First-principles data

SrCdSn2O6 [R3]
functional: r²SCAN+D3(BJ)
remark: doubtful: it includes the strain energy of another functional's geometry
energy of mixing from CdSnO3 and SrSnO3 in the R-3 structure: -1.206 meV/atom